Calculated properties

AsNa₂Tl (P2₁/m, #11) by DFT-PBEsol (remark: without LO-TO splitting) -> ω_max(Γ) 190 1/cm